BaMgAg₂ intermetallic (#166)
functional: r2SCAN
mean Bader basin volume (Ba): 32.1 Å³
mean Bader basin volume (Mg): 11.1 Å³
mean Bader basin volume (Ag): 35.7 Å³

Heusler Co₂ZrSn
functional: r2SCAN
plasma frequency: 3.18 eV
rms Fermi velocity: 5.69 ×10⁵ m/s
resistivity times mean free path: 28.2 ×10⁻¹⁶ Ω m²
spin polarisation of current: 100 %

TiTa₄W₅ intermetallic (#123)
functional: r2SCAN
calculated band gap: 0.00 eV

C₇H₆NNaO₃S₂ (#19)
functional: r²SCAN+rVV10
field gradient Vzz (Na): 0.71 ×10²¹ V/m²
field gradient's asymmetry (Na): 0.35
quadrupole coupling size (Na): 1.79 MHz
highest NQR line (Na): 0.914 MHz
field gradient Vzz (N): 6.55 ×10²¹ V/m²
field gradient's asymmetry (N): 0.33

calcium silver scandium selenide Ca₂AgScSe₄ (#10)
functional: r2SCAN
electron density of states mass: 1.4 m_e
effective density of conduction states at 300 K: 4.3e+19 per cm³
distance to the next conduction band: 1.00 eV
hole mass: 0.60 m_e
hole density of states mass: 0.77 m_e
effective density of valence states at 300 K: 1.7e+19 per cm³

V₁₅Al intermetallic (#221)
functional: r2SCAN
shear modulus: 52.2 GPa
Young's modulus: 141 GPa
Poisson ratio: 0.35
density: 6.07 g/cm³
hydrostatic bulk modulus: 156 GPa
universal anisotropy index: 0.53

ordered TiFeCoIn₀.₅Ga₀.₅ (#115)
functional: r2SCAN
elastic constant (C11): 267 GPa
elastic constant (C12): 49.6 GPa
elastic constant (C13): 96.9 GPa
elastic constant (C33): 236 GPa
elastic constant (C44): 106 GPa
elastic constant (C66): 52.6 GPa

AgGeF₅ (#15)
functional: r2SCAN
nearest neighbours (Ge–F): 1.76 Å
nearest neighbours (Ag–F): 2.38 Å

rubidium uranium plutonium sulfide Rb₂UPuS₄ (#10)
functional: r²SCAN+rVV10
site moments (U): 2.49 μB
site moments (Pu): 4.86 μB

La₂Pt₄GaSn₃ intermetallic (#115)
functional: r2SCAN
calculated band gap with spin-orbit coupling: 0.00 eV

Sn₁₃O₁₀F₆ (#15)
functional: r2SCAN
formation energy: -1.64 eV per atom

Cd₃SnS₂F₆ (#12)
functional: r2SCAN
distance to the next valence band: 0.01 eV